DFT results

When the aqueous reaction with reactants HF and GeH(GeH3)3 and products GeHF(GeH3)2 and GeH4 (undissociated species, c = 1 mol/L, pure H2O as implicit solvent only) is calculated with PBE0-D3(BJ)/SMD//B3LYP-D4 (remark: checked against only a few measurements; the continuum hydrates HF too weakly), the Gibbs energy of reaction at 25 °C is -3.6 kJ/mol.
We ran optB88-vdW//rev-vdW-DF2 on the surface reaction CH3C(C)OH_ads → CH3C(C)O_ads + H_ads on single-crystal Rh(111) (remark: the same calculation in rev-vdW-DF2 missed its lab check) and found that its activation barrier from the adsorbed reactant is 0.57 eV.
When B on Si's site next to a vacancy of N in beta-Si3N4 [P63/m] (charge -1, spin 1/2, on the N site with 3 Si at a mean 1.73 Å, about Cs symmetry, nucleus: Si with 3 N at 1.81 to 1.83 Å, with the most spin, mean of 2 alike) is calculated with HSE06 (remark: this charge is never the stable one), the net spin on the atom (in its Voronoi cell) is 0.302 electrons, the net s spin on the atom (in its PAW sphere) is 0.101 electrons, the net p spin on the atom (in its PAW sphere) is 0.079 electrons and the net d spin on the atom (in its PAW sphere) is 0.002 electrons.
We ran r2SCAN+rVV10 on (Y,Sc):Hf0.5Zr0.5O2, tetragonal P42/nmc, 3.12% Y plus 3.12% Sc cation-site substitution with compensating vacancies on 1.56% of O sites (stress-free, Hf15Zr15YScO63 SQS supercell, one configuration) (remark: this method missed its lab check) and found that its energy relative to the polar Pca21 phase is 24.6 meV per formula unit.